Computed values

O vacancy with added F near the amorphous Al$_{2}$O$_{3}$/amorphous SiO$_{2}$ interface, at a depth of 0.6 Å in amorphous Al$_{2}$O$_{3}$ from interface 1 / r2SCAN (remark: one site in one model; a metastable level in HSE06; the glass itself may hold the carrier; includes a wider rearrangement of the stack; an unsure charge correction; the same calculation in HSE06 missed its lab check) / defect level (+1/0) above E$_{V}$ of a-Al$_{2}$O$_{3}$ 4.29 eV